| Formula | Space group | Theory | Bulk modulus [GPa] |
|---|---|---|---|
| AuCs$_{2}$Br | Cmcm, orthorhombic | PET-MAD-S 1.6 (machine-learned potential) | 11 |
| Pd$_{2}$ZrY | Amm2, orthorhombic | DFT (PBEsol) | 116 |
| InLu$_{2}$YMg$_{2}$ | P3m1, trigonal | DFT (PBEsol) | 54 |
| TaCuIrAl | Pmmm | DFT (PBEsol) | 208 |